First-principles data

transition-state theory on HSE06-D3(BJ)//r²SCAN+rVV10 gives the reaction [C2H3O2]* + Ru(chd)(CO)3 → [C2H3O2]Ru(chd)(CO)2* + CO (Ru(chd)(CO)3 = tricarbonyl(1,3-cyclohexadiene)ruthenium) at a full inhibitor layer of acetic acid (bound by AcOH + OH* → C2H3O2* + H2O; 3.4 per nm²), less one molecule per cell, on a-SiO2 (4.1 OH/nm²) (1.45 nm² cell, gas at 10 Pa) (remark: not checked against measurements; from a constrained structure, not a true saddle; one patch of a glass that a learned potential made; the slab has a lower form; with estimated vibrations) a log10 of the net rate per site in s⁻¹, ignoring competing reactions (150 °C) of -14.2, a log10 of the net rate per site in s⁻¹, ignoring competing reactions (250 °C) of -11.5 and a log10 of the net rate per site in s⁻¹, ignoring competing reactions (350 °C) of -9.6.

transition-state theory on r²SCAN+rVV10 gives the reaction WF6 → WF5* + F* (opening one of the surface's Si-N bonds) on amorphous Si3N4 film surface with NH2 and NH site densities of 4.3 and 4.3 nm⁻², respectively (1.16 nm² cell, gas at 10 Pa) (remark: this method missed its lab check on sticking probabilities; a higher saddle may lie on the way; an unconfirmed saddle; its edge-sharing tetrahedra may be unusually reactive; one patch of a glass that a learned potential made; the adsorbed molecule has a nearly broken bond; the product can fall back, so it assumes a further step that takes 1 s; the slab has a lower form; with estimated vibrations) a log10 of the net rate per site in s⁻¹, ignoring competing reactions (150 °C) of 4.2, a log10 of the net rate per site in s⁻¹, ignoring competing reactions (250 °C) of 2.6, a log10 of the net rate per site in s⁻¹, ignoring competing reactions (350 °C) of 0.2 and a log10 of the net rate per site in s⁻¹, ignoring competing reactions (450 °C) of -1.5.

transition-state theory on optB88-vdW//r²SCAN+rVV10 gives the reaction Hf(NEtMe)4 → C12H31HfN4* + H* (by C-H scission; Hf(NEtMe)4 = tetrakis(ethylmethylamido)hafnium) at a full inhibitor layer of butanethiol (bound by BuSH → C4H9S* + ½ H2; 5.7 per nm²), less one molecule per cell, on bare Ru(0001) surface (1.57 nm² cell, gas at 10 Pa) (remark: not checked against measurements; assumes that the H is carried off; with estimated vibrations) a log10 of the net rate per site in s⁻¹, ignoring competing reactions (150 °C) of -18.3, a log10 of the net rate per site in s⁻¹, ignoring competing reactions (250 °C) of -16.1 and a log10 of the net rate per site in s⁻¹, ignoring competing reactions (350 °C) of -14.6.